DFT results

Crystal, Space group, Method, Bulk elastic modulus [GPa]
InGaAlAs3, P3m1, PET-MAD-S 1.6+D3(BJ) (machine-learned potential), 64